Calculated properties

We ran PBEsol on GeRu4Si3 in R3 (+4.5% uniaxial strain along [0001], other dimensions held) (remark: doubtful: the gap is so narrow that the bands may be crossed or inverted) and found that its computed band gap is 0.09 eV. When Cu4NiPdSn2 in Pmm2 is calculated with PBE, the computed band gap is 0.00 eV.